DFT results

NbW2SnS8 in P-6m2, Te substituting for S (site 2 of 4), 1 in 24 | revTPSS | DOS within ~0.4 eV of EF 0.228 states/eV per atom
ScAl2In3N6 in P2/m | GGA-PBEsol | effective mass of electrons 0.18 m0
ordered SiSe0.5S1.5 in Cm | PET-OMAD-S+D3(BJ) (machine-learned potential) | ΔEf -0.65 eV/atom
SrCaPBr in P4/mmm, (110) surface, 12.3 Å film | r²SCAN (remark: doubtful: it includes the strain energy of another functional's geometry) | surface energy per unit area 0.31 J/m^2
ordered Sc0.5In0.5N(010) slab in C2/m, 6.4 Å thick | WC | calculated bandgap energy 0.34 eV
Ba4Sn2TiRuO12 in I4/mmm | GGA-PBE | average volume per atom 14.1 Å3/atom
RuNi, (101) surface slab, ~8 Å thick ({111} of the parent cubic lattice) | GGA-PBE | calculated bandgap energy 0.00 eV
HfTi6N7 in P-1, neutral Hf_Ti defect (site 2 of 3), 28-site supercell | r²SCAN | DOS within ~0.4 eV of EF 0.387 states/eV per atom
In2Al8P5Sb5 in Cm | r²SCAN | ΔEf -0.39 eV/atom
ScAu2In, (110) film, about 7 Å thick | AM05 (remark: doubtful) | DOS within ~0.2 eV of EF 0.630 states/eV per atom
ordered Mg0.5Zn0.5O, (001) surface slab, ~11 Å thick | MS2 | CBM depth below vacuum 2.99 eV
ordered Hf0.75Zr0.25N in Pm-3m | r²SCAN (remark: doubtful: two programs disagree under PBEsol) | average volume per atom 11.6 Å3/atom
α-SnSe in Pnma, 2D form, number of layers: 3 | rev-vdW-DF2 | cleavage energy 0.47 J/m^2
ordered Sn0.5Si0.5 in I-4m2 | optB86b-vdW | DOS within ~0.4 eV of EF 0.132 states/eV per atom
ScNi6C2S2 in Pm | DFT-LDA | DOS within ~0.4 eV of EF 0.543 states/eV per atom
Zr5Al2C3 in C2/m, B_C defect (site 1 of 2), 1 out of 9 | PET-OMat-S (machine-learned potential) | substitutional energy 1.12 eV
Ag2InGaTe4 in I-4, Sn_Ga defect, 1 out of 5 | GGA-PBE (remark: doubtful: it includes the strain energy of another functional's geometry) | substitutional energy 0.79 eV
InGa2SbAs2(11-20) slab in P3m1, 4.2 Å thick | SevenNet-0 (machine-learned potential) | surface energy per unit area 0.33 J/m^2
CaZnBiF(100) slab in P4/nmm, 8.4 Å thick | GGA-PBEsol | surface energy per unit area 0.46 J/m^2
Se in C2, Bi substituting for Se (site 1 of 2), under +2% of biaxial strain in the (11-20) plane, 16.7% Bi | GGA-PBEsol | a 7.173 Å | unit-cell parameter b 3.974 Å | lattice parameter c 5.240 Å | ⟨dNN⟩ (dopant site, 2-fold coordination) 2.857 Å | lattice volume change on a per-atom basis 0.459 %
InSbSTe2 in R3m, 2D form, number of layers: 2 | PBE+D3(BJ) | calculated Eg (direct) 0.764 eV
Hf4SSe6Te in Pm, neutral Te_i defect, vs. pure elements, 24 atoms/cell | GGA-PBE (remark: doubtful: it includes the strain energy of another functional's geometry) | defect formation enthalpy ΔHf 3.13 eV
SnTiSe4, 2D form | rSCAN | WF 5.90 eV
AuBi2(111) slab in Fm-3m, 12.3 Å thick | PW91 | WF 4.06 eV